| formula | space group | system | theory | remark | result |
|---|---|---|---|---|---|
| La$_3$AgGeTe$_7$ | P6$_3$, No. 173 | temperature: 600 K | r²SCAN+rVV10 | - | wavenumber below which modes carry 50% of the heat in a polycrystal with 100 nm grains 27 cm-1; wavenumber below which modes carry 90% of the heat in a polycrystal with 100 nm grains 71 cm-1 |
| Lu$_4$Zr$_3$O$_{12}$ | P1, No. 1 | conduction electrons | r²SCAN + SOC | - | 900 K Seebeck coefficient when doped to 1e+18 carriers per cubic centimeter -807 μV K⁻¹; 900 K Seebeck coefficient when doped to 1e+19 carriers per cubic centimeter -609 μV K⁻¹; 900 K Seebeck coefficient when doped to 1e+20 carriers per cubic centimeter -411 μV K⁻¹; 900 K Seebeck coefficient when doped to 1e+21 carriers per cubic centimeter -214 μV K⁻¹ |
| In$_7$AlAs$_8$ | F$\bar{4}$3m, No. 216 | - | r²SCAN+rVV10 | - | high-frequency edge of the phonon DOS 331 cm-1; highest LO phonon frequency at Γ 327 cm-1; average phonon frequency 158 cm-1; Debye temperature from the mean phonon frequency 303 K; width of the widest forbidden frequency range between phonon bands 72 cm-1; vibrational zero-point energy 29.3 meV per atom |
| Al2Se3 | Cc | - | r²SCAN and r²SCAN+rVV10 | - | electronic part of the relative permittivity (ε$_{el}$) 5.50; phonon contribution to the static permittivity 2.60; refractive index 2.35; linear birefringence 0.035; below-bandgap Fresnel reflectance 0.162; electronic polarizability α$_e$ 17.7 Å³ per formula unit |
| Zn$_2$NI | Pnma, No. 62 | - | DFT (r2SCAN) | - | ω$_{LO}$,max 720 cm-1 |
| ZnGeP$_2$ (zinc germanium phosphide) | P$\bar{4}$m2, No. 115 | temperature: 300 K | DFT (r2SCAN) | - | lattice thermal conductivity along the a axis within a single 100 nm grain 16 W/m·K; lattice thermal conductivity κ$_L$ of an individual 100 nm crystallite along the b axis 16 W/m·K; lattice contribution to the thermal conductivity along c within one grain of size 100 nm 12 W/m·K |
| BiTeSe | C2/m | - | r²SCAN + SOC | The undoped crystal's own electrons and holes change the coefficient by 10 μV/K or more up to 10¹⁹ per cm³ at 300 K, up to 10²⁰ at 600 K and up to 10²⁰ at 900 K, and the second set's often at heavier doping and lower temperature too. Those values, of which some even have their sign reversed, hang on the gap, and on giving electrons and holes the same relaxation time. r2SCAN usually makes a gap too narrow. HSE06 gives these bands a gap of 0.04 eV | intrinsic conductivity normalised by the relaxation time τ at room temperature 0.42 ×10¹⁸ per Ω m s; intrinsic conductivity normalised by the relaxation time τ at 600 K 2.9 ×10¹⁸ per Ω m s; intrinsic conductivity normalised by the relaxation time τ at 900 K 8.2 ×10¹⁸ per Ω m s |
| Cs$_2$K$_2$TeO$_5$ | P4$_2$/mnm, No. 136 | - | DFT (r2SCAN) | - | c$_v$ at 298 K 0.384 kJ/(kg K) |
| FeSeS | P2$_1$/c, No. 14 | - | DFT (r2SCAN) | - | 1D u$_{rms}$(Fe) at 0 K 0.035 Å; 1D u$_{rms}$(Se) at 0 K 0.034 Å; 1D u$_{rms}$(S) at 0 K 0.042 Å |
| Sc2S3 | P-3m1 | - | r²SCAN+rVV10 | - | c$_v$ at 298 K 0.598 kJ/(kg K) |
| NaPTeO$_5$ | P$\bar{1}$, No. 2 | conduction electrons | HSE06 + SOC | - | 600 K Seebeck coefficient when doped to 1e+18 carriers per cubic centimeter -684 μV K⁻¹; 600 K Seebeck coefficient when doped to 1e+19 carriers per cubic centimeter -486 μV K⁻¹; 600 K Seebeck coefficient when doped to 1e+20 carriers per cubic centimeter -290 μV K⁻¹; 600 K Seebeck coefficient when doped to 1e+21 carriers per cubic centimeter -112 μV K⁻¹ |
| CsHoS$_2$ | R$\bar{3}$m, No. 166 | holes in the valence band | r²SCAN + SOC | - | highest power factor normalised by the relaxation time at room temperature 7.5 ×10¹⁰ W/(m K² s); highest power factor normalised by the relaxation time at 600 K 28 ×10¹⁰ W/(m K² s); highest power factor normalised by the relaxation time at 900 K 50 ×10¹⁰ W/(m K² s) |